Computed values

Compound & Space group & System & Method & Remark & Result \\
\hline
O$_{8}$SiTi$_{3}$ & P2/m & neutral antisite titanium on the silicon sublattice, 48-atom supercell & LC-ωPBE & - & theoretical largest energy gap near the Fermi level 8.689 eV; theoretical HOMO-LUMO gap 8.689 eV \\
Al$_{2}$Se$_{6}$Zn$_{3}$ & R3 & scandium-on-aluminum substitution (site 1 of 2), 1/8 substitution & HISS & - & theoretical largest energy gap near the Fermi level 3.275 eV; theoretical HOMO-LUMO gap 3.275 eV \\
RuTlF6 & R-3 & Ir substituting for Ru, 1 in 4 & LC-ωPBE & doubtful: the run may have ended in a false, metastable or unconverged electronic or spin state & theoretical largest energy gap near the Fermi level 2.958 eV; theoretical HOMO-LUMO gap 0.000 eV \\
Ba$_{2}$LaO$_{6}$Ru & R$\bar{3}$ & fluorine-on-oxygen substitution, 1/18 substitution & HISS & not the ground state; doubtful & theoretical largest energy gap near the Fermi level 1.069 eV \\